Task: estimate the DFT (r2SCAN) result for YSc₂Ga₄ (No. 71).
Answer: mean Bader charge on yttrium atoms 1.65 e, mean Bader charge on scandium atoms 1.51 e and mean Bader charge on gallium atoms -1.17 e

Q: What does DFT (r2SCAN) give for La₅Au₂Ge₂ (No. 64)?
A: The mean Bader charge on lanthanum atoms is 1.36 e, the mean Bader charge on gold atoms is -1.71 e and the mean Bader charge on germanium atoms is -1.69 e.